Computed values

At the PBE+D4 level, tetragonal GaInN₂ [P-4m2] (+1% isotropic strain within the (001) plane) shows a wavenumber of the lowest-lying optical phonon at the Brillouin zone centre (negative if imaginary) of 146.6 cm⁻¹.
At the r²SCAN level, monoclinic SiGe₅N₈ [Cc] (-2.4% isotropic strain within the (001) plane) shows an electron band mass of 0.32 m0.
At the r²SCAN level, double perovskite ReSr₂LiO₆ [Fm-3m] (remark: doubtful) shows a directionally averaged hole effective mass (harmonic mean) of 1.613 m0.
According to GGA-PBE, BaNi2Ge2 [I4/mmm] has a DOS within ~0.2 eV of E_F of 0.618 states/eV per atom.